DFT results

kermesite (Sb2OS2) (space group P-1), S vacancy, site 2i at 0.49 0.31 0.2
functional: r2SCAN+rVV10 with HSE06 band edges
remark: further charges may be stable
(2+/0) charge transition level above the VBM: 1.11 eV
(2+/0) charge transition level below the CBM: 0.85 eV

(001) Ti$_9$O$_{17}$ surface (space group No. 2), top layer O, then Ti$_2$O, from the bulk band edges
functional: r2SCAN+U
ionization potential: 4.14 eV

(100) full-Heusler Ni$_2$HfSn surface, top layer 2 Ni, then HfSn
functional: r²SCAN
electron work function: 4.43 eV

(01$\bar{1}$2) MgMn(CO$_3$)$_2$ surface (space group No. 148), top layer a half layer of O, then a half layer of C$_2$O$_2$, a half layer of O and MgMn, from the bulk band edges
functional: r2SCAN+U
E$_{vac}$ − E$_{CBM}$: 2.68 eV

Ca (space group Im-3m), dilute Al solute
functional: r²SCAN
remark: it replaces Ca
heat of solution with respect to the pure elemental solute: 0.02 eV
dissolution energy at saturation: 0.70 eV
ΔV on adding the solute: -43.3 Å³ per solute atom

(01$\bar{1}$2) Sc$_6$Mg$_3$O surface (space group No. 166), top layer 2 Mg, then Sc
functional: r²SCAN
specific surface energy: 1.03 J m-2

Pb3O4 (space group P42/mbc)
functional: r²SCAN
hull distance: 0.0 meV/atom
atomisation energy per atom: 4.00 eV atom⁻¹
volumetric mass density: 8.67 g/cm³
SOC-corrected formation energy: -1.059 eV atom⁻¹
experiment: cohesive energy 3.3927 eV per atom (tetragonal, 0 K), density 9.1 g/cm³ (298 K), formation enthalpy -171.7 kcal/mol, or -1.064 eV/atom (red lead, 298 K)

ZnBe$_2$Se$_3$ (space group No. 9), Zn$_{\mathrm{Se}}$, Wyck. 4a, frac. coords. 0.1 0.42 0.37
functional: HSE
remark: further charges may be stable
(-/2-) charge transition level above the VBM: 3.41 eV
(-/2-) charge transition level below the CBM: 0.12 eV